DFT results

SmRu2Si2 (I4/mmm), face: (0 0 1), rich: Si
functional: r²SCAN
surface energy γ of the energetically favored (001) termination at the silicon-rich limit: 1.42 J/m^2